## WFe2Ni [I-4m2]
PBEsol results
D(E) averaged from about 0.4 eV below to about 0.4 eV above E_F: 0.916 states/eV per atom
spin polarisation near the Fermi level: -10.13 %
largest on-site spin moment: 1.787 Bohr magnetons

## Ti2AlN [R3m], neutral Al interstitial, 28-atom cell
PBEsol results
remark: doubtful: the cell, or its vacuum, may be too small for this result
D(E) averaged from about 0.4 eV below to about 0.4 eV above E_F: 0.388 states/eV per atom

## BaMgH4 [Cmcm], (110) surface, 3.9 Å film
HISS results
calculated energy band gap: 4.3 eV

## TaPt2 [I4/mmm], (110) slab, slab thickness = 4.8 Å
HSE06 results
calculated energy band gap: 0.0 eV

## ordered Rb4PtAs1.5P0.5 [Cm]
PBEsol results
D(E) averaged from about 0.4 eV below to about 0.4 eV above E_F: 0.683 states/eV per atom
mixing energy relative to Rb4PtAs2 and Rb4PtP2 in the R-3m structure: -0.137 meV per atom

## MoPd12 [Im-3], neutral Mo-on-Pd antisite, 26-atom cell, Pd-rich
PBEsol results
formation energy: -0.3 eV

## ordered CdSe0.5Te0.5 [Pmn21], (100) slab, slab thickness = 6.7 Å
PBEsol results
specific surface energy: 0.3 J/m^2

## BaSr2Te2S [C2/c]
r2SCAN results
calculated energy band gap: 2.1 eV

## Cd3HgZn2Te6 [P3m1], neutral Cu interstitial defect (Cu(i)), 36-atom supercell, elemental reference states
vdW-DF3-opt1 results
remark: doubtful: it includes the strain energy of another functional's geometry
formation energy: 1.8 eV

## TiSi2C3 [P3m1], (11-20) slab, slab thickness = 6.3 Å
r2SCAN+rVV10 results
calculated energy band gap: 0.9 eV

## Ni4InSn6 [I-42m]
PBEsol results
B_0: 94 GPa

## Sc4Mn4PbSi3 [I4mm]
PBEsol results
mean atomic volume: 17 Å^3/atom